Computed values

Mo3VS4Te4 in Imm2, point defect Va_S^× (next to 3 Mo), 24-atom host supercell, chemical potentials taken from the elemental phases / DFT-LDA (remark: doubtful: it includes the strain energy of another functional's geometry) / formation enthalpy 4.3 eV
Zr4PtGa (100) surface in I422, film thickness 13.3 Å / PET-OMat-S (machine-learned potential) / surface energy σ 1.7 J m-2
FePdP in P4/nmm, point defect As_P, 1 in every 8 substituted / DFT (PBEsol) / cell length a 3.599 Å / lattice constant c 5.789 Å / average distance from the impurity site to the 5 nearest atoms 2.306 Å / relative change in volume per atom 1.324 %
SrRuSn3 in I4mm, (100) surface, 4.8 Å film / HSE06 hybrid DFT / E_vac − E_F 3.9 eV
Zr3Zn4In2 in C2/m / r2SCAN+D3(BJ)-ATM / enthalpy of formation -0.4 eV/atom
La4Ga2Al in R-3m, Tl substituting for Ga, 1 in 8 / r2SCAN+rVV10 / energy of substitution 0.2 eV
CaZn2AlSi (100) surface in I-4m2, film thickness 4.0 Å / r2SCAN+rVV10 (remark: doubtful) / DOS near E_F (about ±0.2 eV) 0.650 states/eV per atom
YGeBi (001) surface in Cmcm, film thickness 10.4 Å / DFT (PBEsol) / E_vac − E_F 4.0 eV
W3VS7Te in P3m1, point defect Sb_W (site 1 of 3), 1 in every 12 substituted / optPBE-vdW (remark: doubtful: it includes the strain energy of another functional's geometry) / energy of substitution 5.1 eV
Sc2Cu2Zn3 in C2/m / DFT (PBEsol) / θ_D^el 353.7 K
Cd3Zn2S5 in Imm2, point defect v_Cd^× (site 1 of 2), 30-atom host supercell, chemical potentials taken from the elemental phases / optB88-vdW (remark: doubtful: it includes the strain energy of another functional's geometry) / formation enthalpy 3.7 eV
NbN (110) surface in I41md, film thickness 7.1 Å / DFT-LDA / valence band maximum below the vacuum level 3.1 eV
Sc3RuPt2, thin (10-10)-oriented layer, film thickness ~12 Å, {211}-oriented with respect to the parent cubic axes, Pd in place of the outermost Pt / MS1 / E_vac − E_F 3.3 eV
Nb3Rh in Pm-3n, point defect Pb_Rh, 1 in every 8 substituted / r2SCAN+rVV10 / DOS near E_F (about ±0.4 eV) 0.878 states/eV per atom
PtPd3Te8 in P-3m1, point defect S_Te (site 4 of 4), S doping level: 12.5% / v2-sregTM / DOS near E_F (about ±0.4 eV) 0.457 states/eV per atom
BaAl4Se7 in Pc, point defect v_Al^× (site 1 of 4), 24-atom simulation cell / r2SCAN meta-GGA / total magnetic moment per cell 1.002 μ_B / largest on-site spin moment 0.399 μ_B
ZrPd4Al3 (10-10) surface in R-3m, film thickness 6.3 Å / EAM (force field) / surface energy σ 1.5 J m-2
TaMn2Si (110) surface in Fm-3m, film thickness 8.2 Å / r2SCAN meta-GGA / DOS near E_F (about ±0.2 eV) 0.556 states/eV per atom / spin polarisation of the electronic states near the Fermi level -19.62 % / largest on-site spin moment 2.685 μ_B
MnFe4PdNi4 in P4mm / SCAN+rVV10 (remark: doubtful: it includes the strain energy of another functional's geometry) / enthalpy of formation -0.1 eV/atom
MnCoGe in P-62m / MACE-MPA-0 (machine-learned potential) / Voigt–Reuss–Hill shear modulus 54.66 GPa / Young's modulus (Voigt–Reuss–Hill average) 145.4 GPa / elastic tensor component C11 214.6 GPa / elastic tensor component C12 99.74 GPa / elastic tensor component C13 124.5 GPa / elastic tensor component C33 161.3 GPa
GaAl2N2As in P1, point defect Cd_Ga (site 1 of 2), 1 in every 8 substituted / r2SCAN meta-GGA / cell length a 3.371 Å / b-axis length 5.595 Å / lattice constant c 9.289 Å / average distance from the impurity site to the 4 nearest atoms 2.393 Å / relative change in volume per atom 0.848 %
Hf4ZrFe5 in P4/mmm, (110) surface, 8.8 Å film / DFT (PBEsol) / net magnetization 0.2 μB/atom
GeSnSiC3 in P1 / DFT (PBEsol) / enthalpy of formation 0.6 eV/atom
CsRb3KNaAs2 in P3m1 / PET-OMat-S (machine-learned potential) / volume per atom 41 Å³ per atom